Computed values

[HISS + one-dimensional multiphonon theory with HSE06 coupling] monoclinic HfO2 [P21/c], Sn on Hf's site, net spin 1 μB at charge +1 and 0 μB at charge 0 (remark: the host also self-traps holes; near or past the s-wave limit, so it only shows fast capture; such values missed their lab check badly, and real capture can be far faster): hole capture cross section by direct multiphonon emission at 300 K for the defect in charge state 0 = 8e-15 cm²
[HSE06 + one-dimensional multiphonon theory] alpha-quartz SiO2 [P3221], Sb on Si's site, net spin 1 μB at charge 0 and 0 μB at charge -1, in a metastable form at charge 0 (remark: such values missed their lab check badly, and real capture can be far faster): σ_n(T = 300 K) for direct multiphonon capture of an electron at a defect of charge 0 = 5.2e-21 cm², σ_n(T = 150 K) for direct multiphonon capture of an electron at a defect of charge 0 = 6e-22 cm², σ_n(T = 450 K) for direct multiphonon capture of an electron at a defect of charge 0 = 3.8e-20 cm², direct multiphonon electron capture coefficient at 300 K for the defect in charge state 0 = 8.7e-14 cm³/s, local Arrhenius activation energy of the electron-capture cross-section σ_n at about 300 K, trap charge 0 before capture = 0.11 eV